DFT results

HSE gives the oxygen vacancy near the interface between amorphous Al2O3 and ZnO(11-20) (interface 1, depth 5.3 Å into a-Al2O3, 3 aluminum neighbors) (remark: one site in one model; one charge is only metastable; includes a wider rearrangement of the stack; not converged with the cell's size; a lower structure may be missing; this method missed its lab check) a thermodynamic charge transition level ε(+2/+1) referenced to the ZnO valence band maximum of 4.50 eV, a CTL (+2/+1) depth below the ZnO CBM of -1.97 eV, a +2/+1 trap level above the valence band edge of amorphous Al2O3 of 4.57 eV, a (+2/+1) charge transition level below the CBM of amorphous Al2O3 of 0.86 eV, a thermodynamic charge transition level ε(+2/0) referenced to the ZnO valence band maximum of 3.58 eV and a CTL (+2/0) depth below the ZnO CBM of -1.06 eV.